Computed values

formula & symmetry & system & theory & remark & result \\
\hline
amorphous In-Ga-Zn oxide (In:Ga:Zn = 2:3:1) & - & O atom (bonded to 1 In, 1 Ga and 2 Zn; 3.93 Å from the defect) at interstitial H (charge -1; as H on metal; nearest metals In at 1.9 Å, In at 2.0 Å, Ga at 3.0 Å, Ga at 3.2 Å and In at 3.4 Å) & LAK on r2SCAN geometries & such values missed their lab check; a learned potential made the glass; the structure isn't a minimum in HSE06; usually not the lowest form at this charge & oxygen-17 quadrupolar coupling C_Q -2.93 MHz \\
orthorhombic molybdenum mononitride & #62 & Zn dopant on a N site (Zn_N), Δμi ≤ 0 and vacancy E_f ≥ 0 as the only bounds on the rich limits, no limits from other compounds & optB86b-vdW on r2SCAN geometries & not checked against measurements; the perfect host can distort, which makes this less sure & defect formation energy of dissolved Zn, Mo-rich chemical potentials, bulk Zn reference 4.08 eV; defect formation energy of dissolved Zn, N-rich chemical potentials, bulk Zn reference 5.15 eV \\
gas-phase formation of Pt(CH3O)F5 and HF from PtF6 and CH3OH by protonolysis & - & - & transition-state theory with Eckart tunneling on PBE0-D3(BJ)//ωB97X-D3(BJ) & the same calculation in ωB97M-V missed its lab check on rates; in ωB97M-V at 300 °C it's limited by collisions, so only an upper bound; overstated, as the saddle lies below the reactants; strong spin-orbit coupling is left out & log₁₀[k∞(100 °C)/(cm³ molec⁻¹ s⁻¹)] -9.5; log₁₀[k∞(200 °C)/(cm³ molec⁻¹ s⁻¹)] -9.6; log₁₀[k∞(300 °C)/(cm³ molec⁻¹ s⁻¹)] -9.9; log₁₀[k∞(400 °C)/(cm³ molec⁻¹ s⁻¹)] -10.1 \\
monoclinic ZrO2 & P21/c & Ta on Zr's site next to a vacancy of Zr, charge -3, atom: Ta with 7 O at 1.84 to 2.35 Å, part of the defect & r2SCAN ΔSCF & such values missed their lab check, which had only other elements; the frozen core may make Ta's shifts 10 to 20% too large & ΔEB(Ta 4f) relative to Ta_Zr (q = +1) -1.06 eV; initial-state contribution to the Ta 4f core-level shift relative to substitutional Ta on the Zr site in charge state +1 -1.12 eV; final-state contribution to the Ta 4f core-level shift relative to Ta on the Zr site in charge state +1 0.06 eV \\
clean AlN(10-10) & - & reaction H2 → H* + H* (dissociative adsorption), periodic surface cell, 0.93 nm² & RPBE//r2SCAN+rVV10 & r2SCAN+rVV10 missed its lab check on barriers & Ea from the adsorbed state 0.05 eV; relative energy of the transition state (zero = separated reactants) -0.01 eV; Ea,rev 1.09 eV \\
low quartz (silicon(IV) oxide) & - & complex formed by a B dopant on a Si site and a Ga dopant on a Si site (B_Si–Ga_Si), lowest-energy structure taken separately for each charge & HSE06 & not checked against measurements & relaxation volume of the defect with charge -1, electron chemical potential at the VBM -4.2 Å^3; defect relaxation volume in charge state -1 at EF = E_CBM -21.0 Å^3 \\
interstitial H in amorphous Ga-Zn oxide (Ga:Zn = 1:1) & - & 162-atom sample no. 2, Fermi level at the conduction band minimum, against ½H2 & r2SCAN & a learned potential made the glass; the activation energy is too high, to judge by measurements & combined formation (lowest) and long-range migration energy, E_f + Eb, in the +1 charge state 0.51 eV \\
gaseous Cr(C2H4)(CO)5 & - & name: pentacarbonyl(ethylene)chromium & B2GP-PLYP-D3(BJ)//ωB97X-D3(BJ) & not checked against measurements; the double hybrid and the other functionals disagree & vertical IP 8.74 eV; first adiabatic ionization energy 8.68 eV \\
GaN:Hf (P6₃mc) with [Hf] = 6.1×10²⁰ cm⁻³ (1.39% of Ga sites) & - & periodically repeated neutral dopants, lattice constants fixed at the undoped r2SCAN values, no SOC & r2SCAN & not checked against measurements & calculated intrinsic band gap of the host material 2.326 eV \\
tetragonal W2N of β-Mo2N type, bare (001) surface & - & ordered monolayer of the thiol C8H18S (R-SH → RS* + ½ H2, R = octyl), 3.64 molecules per square nanometre, with 2 in the computational cell & rev-vdW-DF2 & this kind of calculation missed its lab check & monolayer thickness (top atom of the uncoated surface to top atom of the molecules, excluding H) 8.4 Å \\
attack of the HO2⁻ anion on the Si-N bond of the silicon nitride model cluster Si(NH2)2(OH)-NH2 in aqueous solution, cleaving it with the O-O bond of the anion preserved & - & with 3 extra explicit water molecules and 1 M etchant, via an associative route & ωB97M-V/C-PCM//B3LYP-D4 & this method missed its lab check & G(INT3, adduct) − G(separated reactants) at 25 °C 8.9 kJ/mol; ΔG‡ of TS4 (Si–N bond scission) measured from the separated reactants at 25 °C 3.1 kJ/mol; product-complex free energy at 25 °C, referenced to the free reactants -25.6 kJ/mol \\
zinc-blende ZnSe & F-43m & Pt on Zn's site, with the pure elements as reservoirs & rev-vdW-DF2 with HSE06 band edges & not checked against measurements & formation energy ΔEf with the Fermi level at the center of the bandgap 2.87 eV; ground-state defect charge for EF − EV = Eg/2 0.00 e \\
gaseous TiCp(OMe)2 & - & name: (cyclopentadienyl)dimethoxotitanium & binary-encounter-Bethe (BEB) theory on G0W0 levels//ωB97X-D3(BJ) & not checked against measurements & total electron ionization cross section at 8 eV 0.0874 Å²; total electron ionization cross section at 10 eV 0.522 Å²; total electron ionization cross section at 12 eV 1.87 Å²; total electron ionization cross section at 15 eV 4.35 Å²; total electron ionization cross section at 20 eV 9.79 Å²; total electron ionization cross section at 30 eV 17.7 Å² \\
Ga2O3 with an amorphous structure & - & H atom (neighbours Ga at 1.77 Å (which has 4 O), Ga at 1.77 Å (4 O); nearest O at 2.48 and 2.53 Å) at an O vacancy holding two H (charge +2; as one H on metal and a hydroxyl; the missing O was bonded to 3 Ga; nearest metals Ga at 1.8 Å, Ga at 1.8 Å, Ga at 2.3 Å, Ga at 2.9 Å and Ga at 3.3 Å) & HSE06 on r2SCAN geometries & such values missed their lab check, which had only other elements; a learned potential made the glass & quadrupolar coupling C_Q(²H) 0.067 MHz; quadrupolar asymmetry 0.38 \\
Ru(0001) surface with a monolayer of hydrogen adsorbed at fcc hollow sites & - & C atom (in a molecule with no bond to the surface; bonded to 3 H and C; one of 2 alike) of intact adsorbed Ru(EtCp)2, at a coverage of 0.99/nm² & PBEsol ΔSCF on r2SCAN+rVV10 geometries & not checked against measurements & core-level C 1s binding-energy shift (relative to C bonded to 3 H and C in gaseous Ru(EtCp)2, after adding the adsorbate-free surface's work function) -1.08 eV \\
the reaction Si2H6* → 2 SiH3* on Si-terminated tetragonal WSi2(112) precovered with 9.6 CO per nm² & - & 1.24 nm² cell & harmonic transition-state theory on r2SCAN+rVV10//rev-vdW-DF2 & the same calculation in rev-vdW-DF2 missed its lab check on clean surfaces' barriers; the layer has a lower arrangement that the search missed; the saddle has no imaginary mode on a rigid slab; the surface itself rearranges; counts from the reactant's rearranged layer; the top may be too high, as its layer is in a higher form than the reactant's; the search may have missed a lower arrangement of the layer; may include a further rebuilding of the surface; the layer is metastable; DFT didn't follow the whole path & log10(sr) at 300 °C, with sr the reactive sticking coefficient without blocking by the layer -18.3 \\
β-Si3N4(0001) with NH2 and NH coverages of 6.0 and 6.0 nm⁻² & - & band of the antisymmetric Mo-Cl stretch of Cl bonded to Mo (one mode per cell) at the reacting site after the step N-MoCl4* + NH3 → N-MoCl3(NH2)* + HCl (earlier: MoCl5 binds at N-H and loses Cl as HCl; one surface proton had also moved), supercell cross-section 1.5 nm² & PBEsol & not checked against measurements; the product may have lower forms; less sure, as it couples to atoms that were held & out-of-plane IR intensity per cell 0.3 km/mol \\
wurtzite GaN with Be on 8.33% of the cation sites and Sn on 8.33% of the cation sites & - & stress-free, one quasi-random Ga40Be4Sn4N48 cell, uniform polarization reversal through the layered hexagonal structure & r2SCAN+rVV10 & not checked against measurements & transition-state energy for polarization switching, relative to the initial polar state 426.7 meV per formula unit; relative energy of the reversed state (initial state = 0, dopants not redistributed) 0.0 meV per formula unit; spontaneous polarization Ps (half the switched charge along c) 133.6 μC/cm² \\
an O vacancy with added H near the interface of monoclinic HfO2(001) on amorphous SiO2 & - & 2.0 Å into the amorphous SiO2 from interface 1 & HISS & one site in one model; includes a wider rearrangement of the stack; not checked against measurements & hydrogen binding energy (positive when bound, relative to the free atom) for a charge-conserving reaction at q = +1 4.26 eV \\
Ge4SeS3 & P-1 & La on Ge's site, an ordered alloy, on the 2i site with 3 S neighbours at a mean 2.44 Å, with the pure elements as reservoirs & HSE06 & a hybrid suits this metal reservoir poorly; not checked against measurements & formation energy ΔEf with the Fermi level at the center of the bandgap -4.35 eV; ground-state defect charge for EF − EV = Eg/2 1 e; formation energy E_f of the defect with charge +1 for a Fermi level at the top of the valence band -5.17 eV \\
reaction Al(CH3)2Cl* → Al(CH3)2* + Cl* on Al-terminated γ-TiAl(110) precovered with 3.7 CH3CH(CH3)O per nm² & - & cell cross-section 1.37 nm^2 & optB88-vdW//rev-vdW-DF2 & the same calculation in rev-vdW-DF2 missed its lab check on clean surfaces' barriers; an adsorbed state may be short-lived; the layer rearranges into a higher form than its reference, and a lower one may exist; the search may have missed a lower arrangement of the layer; no saddle, as the path falls straight to the products & Ea along the proposed path (from the adsorbed reactant) 0.24 eV \\
CH2CH2OH_ad on the iridium (111) facet already bearing Cp ligands at a surface density of 1.9 nm⁻² & - & cell cross-section 1.61 nm^2 & r2SCAN+rVV10//rev-vdW-DF2 & the same calculation in rev-vdW-DF2 missed its lab check on clean surfaces; the layer has a lower arrangement that the search missed & energy of formation from CH4(g), H2O(g) and H2(g) 1.34 eV \\
cubic ordered Mg0.75Cd0.25Te & #215 & Mn dopant on a Mg site (Mn_Mg), ordered alloy, at the chemical-potential limit that minimizes the defect formation energy, μ_Mn = -1.17 eV and μ_Mg = -1.96 eV referenced to the elements & r2SCAN+rVV10 with HSE06 band edges & not converged with the cell's size; not checked against measurements & formation energy E_f of the defect with charge +1 for a Fermi level at the top of the valence band 0.03 eV \\
MoSi2 & I4/mmm & B trapped at a vacancy of Si & PBEsol on rescaled r2SCAN geometries & not checked against measurements & log10 of the vacancy-to-host-atom ratio at which half of the boron is trapped at 100 °C -40.9; log10 of the vacancy-to-host-atom ratio at which half of the boron is trapped at 400 °C -23.1; log10 of the vacancy-to-host-atom ratio at which half of the boron is trapped at 800 °C -14.9 \\